Simulation summary

compound & symmetry & case & functional & remark & result \\
\hline
cubic LaP(100)/cubic TiPtGe(110) heterojunction, fit 2 & - & - & r2SCAN+rVV10 with HSE06 band edges & - & band offset VBM(film) − VBM(substrate) 0.0567 eV; band offset CBM(film) − CBM(substrate) -1.37 eV \\
trigonal GeO2(10-11)/orthorhombic GeSe(100) heterojunction & - & - & r2SCAN+rVV10 with HSE06 band edges & - & band offset VBM(film) − VBM(substrate) -3.39 eV; band offset CBM(film) − CBM(substrate) 0.711 eV \\
tetragonal Bi2O2Se(101)/hexagonal TlInS2(0001) heterojunction & - & - & r2SCAN+rVV10 with HSE06 band edges & - & band offset VBM(film) − VBM(substrate) -1.01 eV; band offset CBM(film) − CBM(substrate) -0.850 eV \\
hexagonal Nb3Te4(10-10)/hexagonal TaB2(10-12) junction & - & - & r2SCAN+rVV10 & - & interface separation energy 1.98 J/m2; shortest interatomic distance across the interface 2.42 Å; interfacial contact potential 0.284 eV \\
NiTi/a-SiO2 gate stack & - & - & r2SCAN meta-GGA & a learned potential made the glass & effective metal work function 3.86 eV; workfunction of the detached gate metal 3.66 eV; W_sep (unrelaxed) 2.24 J/m2 \\
BaPbF4 & P4/mmm & (100) slab & r2SCAN meta-GGA & - & surface energy per unit area 0.35 J/m2 \\
t-ZrO2(101)/trigonal Mg3Nb6O11(10-10) heterojunction & - & - & r2SCAN+rVV10 with HSE06 band edges & - & band offset VBM(film) − VBM(substrate) -3.81 eV; band offset CBM(film) − CBM(substrate) 0.703 eV \\
rhombohedral KPrO2(10-14)/monoclinic BiVO4(010) heterojunction & - & - & r2SCAN+rVV10 with HSE06 band edges & 4f levels left out & band offset VBM(film) − VBM(substrate) 0.765 eV; band offset CBM(film) − CBM(substrate) 2.65 eV \\